cubic GaSb (F-43m), under [210] uniaxial tensile stress by r²SCAN → lateral strain in the [001] direction at 15% elongation -6.0 %, lateral strain in the [001] direction at 17.5% elongation -7.4 %, lateral strain in the [001] direction at 20% elongation -8.9 %, lateral strain in the [001] direction at 22.5% elongation -11.4 %, lateral strain in the [001] direction at 25% elongation -14.0 %, lateral strain in the [001] direction at 27.5% elongation -17.4 %